Simulation summary

Task: estimate the HSE03 result for ordered Sc4Sn1.5Ge0.5N (Amm2) (remark: doubtful: it includes the strain energy of another functional's geometry).
Answer: mixing energy relative to Sc4Sn2N and Sc4Ge2N in the I4/mmm structure 11.32 meV per atom

Q: What does HSE03 give for Sc4SnGeN (Cmcm) (remark: doubtful: it includes the strain energy of another functional's geometry)?
A: The mixing energy relative to Sc4Sn2N and Sc4Ge2N in the I4/mmm structure is 17.32 meV per atom.